With r²SCAN, we obtain for YPt4In6 (No. 121) a zz component of the Y electric-field-gradient tensor in its principal axis system of 8.56 ×10²¹ V/m² and a quadrupole asymmetry parameter for yttrium of 0.00.
Calculations on Li3Ag4Zn2 (No. 164) with r²SCAN yield a zz component of the Zn electric-field-gradient tensor in its principal axis system of 1.24 ×10²¹ V/m², a quadrupole asymmetry parameter for zinc of 0.00, an abs(CQ) for Zn of 3.66 MHz and a highest Zn NQR frequency of 1.10 MHz.